{"formula": "Li3AgLu4Se8", "sg": "P-3m1, No. 164", "xc": "r²SCANh", "strong-absorption edge at α = 10 × 10⁴ cm⁻¹ [eV]": 3.251, "reflectivity R(λ = 589 nm) [%]": 21.95, "refractive index at a wavelength of 589 nm": 2.763, "extinction coefficient at 589 nm": 0.001, "refractive index at a wavelength of 193 nm": 2.682, "extinction coefficient at 193 nm": 1.584}
{"formula": "Ca2CrP3", "sg": "P-1, No. 2", "case": "(001) plane strained biaxially by -2%", "xc": "r²SCAN+rVV10", "N(E) within ~0.4 eV of EF [states/eV per atom]": 0.398, "strain energy Es [meV atom⁻¹]": 4.428, "mean biaxial stress (tension positive) [GPa]": -1.802}